formula & symmetry & system & experiment & functional & remark & result \\
\hline
Y$_{2}$Se$_{2}$Te & Immm, orthorhombic & - & - & PET-OMat-S (machine-learned potential) & - & lowest q = 0 optical phonon frequency ν$_{opt}$ (minus sign if imaginary) 37.73 cm^-1 \\
Hf$_{3}$Mn$_{2}$Pd & P4/mmm, tetragonal & (110) surface, film thickness 9.0 Å & - & HSE06 & - & theoretical bandgap energy 0.00 eV \\
La$_{6}$RhCo & R$\bar{3}$, rhombohedral & (10$\bar{1}$0) surface, film thickness 9.7 Å & - & r²SCAN & - & work function φ 2.66 eV \\
PdNi3GeSi3 & R3 & Zn substituting for Pd, 1 in 4 & - & PET-OMAD-S (machine-learned potential) & - & energy of substitution 1.95 eV \\
ZnAl$_{2}$Se$_{4}$ & I$\bar{4}$2m, tetragonal & (101) surface, film thickness 14.6 Å & bulk ZnAl2Se4 (I-4): band gap 3.5 eV (single crystal, 298 K) & sX-LDA & - & theoretical bandgap energy 2.58 eV \\
BaPtGa & P4/nmm & (100) surface, 11.6 Å film & - & PBEsol & - & density of electronic states g(E) within roughly 0.2 eV on either side of the Fermi level 0.686 states/eV per atom \\
ordered In$_{0.4}$Ga$_{0.6}$As$_{0.8}$Sb$_{0.2}$ & I$\bar{4}$m2, tetragonal & (100) surface, film thickness 4.2 Å & - & r²SCAN & - & electron affinity χ 3.86 eV \\
B3 BeTe & - & Cr$_{Be}$, 1-in-27 replacement & - & PBEsol+DMFT & - & largest paramagnetic-state d-shell local moment at long times 4.168 Bohr magnetons; largest instantaneous d-shell magnetic moment 4.263 Bohr magnetons \\
Y2ScInN4 & Pmm2 & As substituting for N (next to 3 In, 2 Sc and 1 Y), 1 in 16 & - & LDA & doubtful: it includes the strain energy of another functional's geometry & energy of substitution 2.98 eV \\
LiLa2FeO6 & R-3 & Au substituting for Li, 1 in 4 & - & r²SCAN & not the ground state & theoretical widest band gap in the vicinity of the Fermi level 0.627 eV; theoretical HOMO-LUMO gap 0.000 eV \\
Co2PtAl3 & P2/m & - & - & vdW-DF2 & - & density of electronic states g(E) within roughly 0.4 eV on either side of the Fermi level 0.466 states/eV per atom \\
ordered BaPdSe$_{1.5}$S$_{0.5}$ & Pm, monoclinic & - & - & evGW0@PBEsol & - & theoretical bandgap energy 0.77 eV \\
TiSe$_{2}$ & - & S$_{Se}$ in a sheet, 1-in-24 replacement & - & PBEsol & - & work function φ 5.36 eV \\
PbGeI$_{4}$ & C2/m, monoclinic & freestanding sheet, 3L & - & r²SCAN+rVV10 & - & cleavage energy E$_{cl}$ 0.21 J m⁻² \\
NbO-type WN & - & (110) surface, film thickness 3.9 Å & - & r²SCAN & - & density of electronic states g(E) within roughly 0.2 eV on either side of the Fermi level 0.705 states/eV per atom \\
LaPtAuSi$_{2}$ & P4/nmm, tetragonal & (100) surface, film thickness 8.6 Å & - & HISS+SOC & - & theoretical bandgap energy 0.00 eV \\
SrAu$_{6}$Ga$_{2}$ & C2/m, monoclinic & - & - & HSE06 & - & density of electronic states g(E) within roughly 0.4 eV on either side of the Fermi level 0.296 states/eV per atom \\
ordered SnGe$_{0.5}$Si$_{1.5}$N$_{4}$ & C2/m, monoclinic & Al$_{Si}$ (6-fold site), 1-in-6 replacement & - & PBEsol+D3 & doubtful: the moment doesn't fit the electron count, so bands are partly filled on this k-mesh & net μ$_{spin}$ per cell 0.505 Bohr magnetons; highest spin magnetic moment among all atomic sites 0.088 Bohr magnetons \\
B11 TiAg & P4/nmm & Au substituting for Ti, 1 in 16 & - & vdW-DF-cx & - & density of electronic states g(E) within roughly 0.4 eV on either side of the Fermi level 0.696 states/eV per atom \\
ordered Sn$_{0.4}$Ge$_{0.6}$Se$_{0.2}$Te$_{0.8}$ & R3m, rhombohedral & (11$\bar{2}$0) surface, film thickness 6.4 Å & - & PBEsol & - & IP 4.61 eV \\
Zr3SiN & Cmcm & (100) surface, 3.4 Å film & - & HSE06 & doubtful: it includes the strain energy of another functional's geometry & surface energy 2.00 J m⁻² \\
SrRuAlO6 & P312 & (11-20) surface, 10.0 Å film & - & HSEsol & - & net magnetic moment μ 0.11 μB/atom \\
BaAg$_{2}$SiS$_{2}$Te$_{2}$ & C2, monoclinic & (100) surface, film thickness 17.8 Å & - & HSE12s & doubtful: it includes the strain energy of another functional's geometry & surface energy 0.16 J m⁻² \\
SrMgAu & Pnma, orthorhombic & (010) surface, film thickness 6.7 Å & - & PBEsol & - & work function φ 3.12 eV \\